DFT results

When the reaction I(g) → I(surface) on NiAl(110) surface carrying 13.0 adsorbed iodine atoms per nm², with no adsorbates beforehand (0.92 nm² slab cell) is calculated with r2SCAN+rVV10 (remark: this method missed its lab check; a rebuilt layer, which a real surface needn't reach), the mean reaction energy (from zero up to this coverage) is -1.98 eV.